Calculated properties

When the reaction O-AlMeCl* + H → O-AlMe* + HCl (ligand's removal by a hydrogen atom; following O-H* + AlMe2Cl → O-AlMeCl* + CH4; the grafted Al is bonded to one O and one OH of the surface) on SiO2(101) (α-cristobalite, 4.9 single silanols/nm²) (in-plane supercell area of 1.63 nm²) is calculated with r2SCAN+rVV10, the vacuum-referenced highest occupied level of the unreacted slab is -7.32 eV, the E_LUMO of the slab vs. vacuum (before the step) is -1.81 eV and the Δμ⊥ per cell (TS minus unreacted surface, positive toward vacuum) is 0.11 e Å.